Computed values

formula; space group; case; functional; result
ordered GaP0.8As0.2; No. 119; (100) face, 7.8 Å slab; DFT-r2SCAN; ionization potential (IP) 5.47 eV
Zr3TiTe8; -; sheet; DFT-r2SCAN; work function Φ 4.97 eV
CuMnZrS4; No. 74; Cu_{Zr}^{0}, 28-site supercell, all Δμ = 0 relative to the elemental phases; DFT-PBEsol; defect formation enthalpy ΔHf 4.26 eV
Si6CGe5; No. 6; V_{Ge}^{0} (site 5 of 5), 24-site supercell, all Δμ = 0 relative to the elemental phases; DFT-PBEsol; defect formation enthalpy ΔHf 2.18 eV
CaPtSiGe2; I4mm; (100) surface, 4.4 Å film; DFT-PBEsol; near-Fermi-level density of states (DOS, window half-width ≈ 0.2 eV) 0.716 states/eV per atom
Hf2NbCN2; No. 107; (110) face, 6.7 Å slab; DFT-PBEsol; near-Fermi-level density of states (DOS, window half-width ≈ 0.2 eV) 0.329 states/eV per atom
AlTaSeS3; No. 12; -; r2SCAN+D3(BJ); "mass per unit volume 5.065 g/cc; mean nearest-neighbour distance 2.428 Å; a-axis lattice constant 12.18 Å; b 6.897 Å; lattice constant c 7.239 Å; β (conventional cell) 124.3 degrees"
SrCa2WN4; No. 31; -; BLYP; "computed widest band gap in the vicinity of the Fermi level 2.850 eV; computed E_LUMO − E_HOMO 2.850 eV"